DFT results

1. cubic LaRh₂(100) grown on tetragonal Zn₃P₂(001): r²SCAN+rVV10 (remark: this method failed a lab check: work of separation) work of separation 2.54 J/m²